First-principles data

Formula & Space group & System & Functional & Result \\
\hline
Ni9Si & Cmmm & (151) surface & r²SCAN & E_surf 2.05 J/m² \\
Zr₂GaAsTeS & P4̄m2 & - & r²SCAN & crystal density 6.42 g cm⁻³; energy above the convex hull of competing phases 36 meV atom⁻¹; cohesive energy 4.88 eV per atom; electronic density of states at the Fermi level N(EF) 0.13 per eV per atom \\
Ni₂₀As₁₇Te₈ & P3̄m1 & - & r²SCAN & V/N 17.2 Å³/atom \\
Co2Ge3 & C2/c & (010) surface & r²SCAN & work function φ 4.59 eV \\